| Crystal | Functional | Breaking Rh-O bond distance at the TS [Å] | Magnitude of the imaginary frequency at the transition state in the rigid-slab approximation [cm-1] | net charge on the adsorbate at the saddle point (Bader partitioning) [e] | Zero-point energy contribution to the forward activation barrier [eV] |
|---|---|---|---|---|---|
| *RhO(CH$_2$CHCH$_2$) → *Rh(CH$_2$CHCH$_2$) + *O over Rh(100) | rev-vdW-DF2 | 2.47 | 112 | -0.76 | 0.00 |